Nb3VMo2Si2 [Pmm2]; DFT (r2SCAN); transverse wave speed c_T in a polycrystalline solid: 3.859 km s⁻¹; Debye temperature from elastic wave velocities: 515.6 K